Q: What does GGA-PBEsol give for Cd1 O3 Sr2 [P-3m1]?
A: The second-order elastic constant C33 is 167.3 GPa, the second-order elastic constant C44 is 47.88 GPa, the ν_VRH is 0.314, the longitudinal wave speed cL in a polycrystal is 5.267 km s⁻¹, the polycrystalline transverse sound velocity is 2.743 km s⁻¹ and the Debye temperature from elastic wave velocities is 367.2 K.

Q: What does GGA-PBEsol give for Ba1 F6 Hf1 [R-3m]?
A: The second-order elastic constant C33 is 98.21 GPa, the second-order elastic constant C44 is 14.99 GPa, the ν_VRH is 0.323, the longitudinal wave speed cL in a polycrystal is 3.748 km s⁻¹, the polycrystalline transverse sound velocity is 1.916 km s⁻¹ and the Debye temperature from elastic wave velocities is 257.7 K.

Q: What does GGA-PBEsol give for Hg1 K4 Sb2 [R-3m]?
A: The second-order elastic constant C33 is 33.59 GPa, the second-order elastic constant C44 is 3.02 GPa, the ν_VRH is 0.305, the longitudinal wave speed cL in a polycrystal is 2.547 km s⁻¹, the polycrystalline transverse sound velocity is 1.350 km s⁻¹ and the Debye temperature from elastic wave velocities is 127.9 K.

Q: What does GGA-PBEsol give for Co2 Ge1 La1 Si1 [I4mm]?
A: The second-order elastic constant C33 is 153.8 GPa, the second-order elastic constant C44 is 99.98 GPa, the ħω_p (directional average) is 3.871 eV, the in-plane Drude plasma frequency is 3.123 eV, the ħω_p,c is 5.043 eV and the orientationally averaged ρλ figure of merit is 13.70 10⁻¹⁶ Ω m².

Q: What does GGA-PBEsol give for Al4 Bi1 P2 Sb1 [P-4m2]?
A: The second-order elastic constant C33 is 94.78 GPa, the second-order elastic constant C44 is 41.15 GPa, the ν_VRH is 0.278, the longitudinal wave speed cL in a polycrystal is 5.115 km s⁻¹, the polycrystalline transverse sound velocity is 2.837 km s⁻¹ and the Debye temperature from elastic wave velocities is 321.8 K.

Task: estimate the GGA-PBEsol result for Ba3 O9 Sn1 Ti2 [P-3m1].
Answer: second-order elastic constant C33 319.5 GPa, second-order elastic constant C44 104.5 GPa, ν_VRH 0.239, longitudinal wave speed cL in a polycrystal 6.911 km s⁻¹, polycrystalline transverse sound velocity 4.049 km s⁻¹ and Debye temperature from elastic wave velocities 568.6 K

Q: What does GGA-PBEsol give for As1 B4 P2 Sb1 [P3m1]?
A: The second-order elastic constant C33 is 386.6 GPa, the second-order elastic constant C44 is 100.8 GPa, the ν_VRH is 0.156, the Vickers hardness predicted by an empirical model is 19.03 GPa, the longitudinal wave speed cL in a polycrystal is 8.171 km s⁻¹ and the polycrystalline transverse sound velocity is 5.217 km s⁻¹.

Q: What does GGA-PBEsol give for Cu2 Mg1 Sr1 Zn2 [P-3m1]?
A: The second-order elastic constant C33 is 83.67 GPa, the second-order elastic constant C44 is 20.68 GPa, the ν_VRH is 0.275, the longitudinal wave speed cL in a polycrystal is 4.276 km s⁻¹, the polycrystalline transverse sound velocity is 2.381 km s⁻¹ and the Debye temperature from elastic wave velocities is 296.4 K.

Q: What does GGA-PBEsol give for C1 Ca1 F1 O3 Rb1 [P-6m2]?
A: The second-order elastic constant C33 is 107.3 GPa, the second-order elastic constant C44 is 20.50 GPa, the ν_VRH is 0.292, the longitudinal wave speed cL in a polycrystal is 5.307 km s⁻¹, the polycrystalline transverse sound velocity is 2.877 km s⁻¹ and the Debye temperature from elastic wave velocities is 389.0 K.

Q: What does GGA-PBEsol give for Al1 Ga6 O12 Sc1 [R-3]?
A: The second-order elastic constant C33 is 283.9 GPa, the second-order elastic constant C44 is 94.92 GPa, the maximum phonon frequency at Γ (simulation cell) is 714.5 cm-1, the ΔH_mix relative to Ga3ScO6 (R-3) and Ga3AlO6 (R-3) is -6.811 meV/atom, the ν_VRH is 0.338 and the longitudinal wave speed cL in a polycrystal is 7.325 km s⁻¹.

Q: What does GGA-PBEsol give for Ga2 Ni1 Rh3 [P-3m1]?
A: The second-order elastic constant C33 is 362.3 GPa, the second-order elastic constant C44 is 67.71 GPa, the maximum atom-resolved spin moment is 0.469 μ_B, the ν_VRH is 0.353, the longitudinal wave speed cL in a polycrystal is 5.415 km s⁻¹ and the polycrystalline transverse sound velocity is 2.578 km s⁻¹.

Task: estimate the r²SCAN result for Al1 Ni3 Ti2 [P4/mmm].
Answer: second-order elastic constant C33 226.3 GPa, second-order elastic constant C44 74.47 GPa and ν_VRH 0.392